calcium zirconium iridium silicide (CaZrIr₄Si₄) (space group P4/mmm, no. 123)
functional: r2SCAN meta-GGA
states at Fermi level with spin-orbit coupling: 0.22 per eV per atom
cohesive energy with spin-orbit coupling: 6.18 eV/atom

MgPdAu intermetallic (space group Cmcm, no. 63)
functional: r2SCAN meta-GGA
states at Fermi level with spin-orbit coupling: 0.27 per eV per atom

CaAu₄Zn intermetallic (space group Cmcm, no. 63)
functional: r2SCAN meta-GGA
states at Fermi level with spin-orbit coupling: 0.35 per eV per atom

Fe₂PtCu intermetallic (space group I4/mmm, no. 139)
functional: r2SCAN meta-GGA
states at Fermi level with spin-orbit coupling: 0.59 per eV per atom
cohesive energy with spin-orbit coupling: 4.69 eV/atom

lead iron protactinium oxide (PbFePa₂O₈) (space group I4̄, no. 82)
functional: r2SCAN meta-GGA
states at Fermi level with spin-orbit coupling: 0.25 per eV per atom

Ta6Mo5Pt (space group Immm)
functional: r2SCAN meta-GGA
states at Fermi level with spin-orbit coupling: 0.46 per eV per atom

PdAu intermetallic (space group Pmma, no. 51)
functional: r2SCAN meta-GGA
states at Fermi level with spin-orbit coupling: 0.58 per eV per atom

La₃PdSn₂ intermetallic (space group Pnma, no. 62)
functional: r2SCAN meta-GGA
states at Fermi level with spin-orbit coupling: 0.39 per eV per atom

BaPd3Au2 (space group P6/mmm)
functional: r2SCAN meta-GGA
states at Fermi level with spin-orbit coupling: 0.55 per eV per atom

YPt₄CuAl₂ intermetallic (space group R3̄m, no. 166)
functional: r2SCAN meta-GGA
states at Fermi level with spin-orbit coupling: 0.38 per eV per atom
cohesive energy with spin-orbit coupling: 5.39 eV/atom

strontium rhodium tin arsenide (Sr₂Rh₄Sn₃As) (space group P4̄m2, no. 115)
functional: r2SCAN meta-GGA
states at Fermi level with spin-orbit coupling: 0.47 per eV per atom

nickel uranium sulfide (NiUS₃) (space group Pnma, no. 62)
functional: r2SCAN meta-GGA
states at Fermi level with spin-orbit coupling: 0.09 per eV per atom

barium platinum silicide (BaPt₂Si) (space group Pnma, no. 62)
functional: r2SCAN meta-GGA
states at Fermi level with spin-orbit coupling: 0.27 per eV per atom

UPuFeIr (space group F-43m)
functional: r2SCAN meta-GGA
states at Fermi level with spin-orbit coupling: 0.94 per eV per atom

La₂IrSn₃ intermetallic (space group Cm, no. 8)
functional: r2SCAN meta-GGA
states at Fermi level with spin-orbit coupling: 0.70 per eV per atom

cesium rubidium osmium bromide (CsRb₂OsBr₈) (space group P1̄, no. 2)
functional: r2SCAN+rVV10
states at Fermi level with spin-orbit coupling: 0.50 per eV per atom